Simulation summary

tetragonal ZnSiSb2 [I-42d, No. 122] by TASK => hole mass (harmonic mean over directions) 0.152 m_e
trigonal Ca2H3Cl [P-3m1, No. 164] by r²SCAN => static dielectric constant 13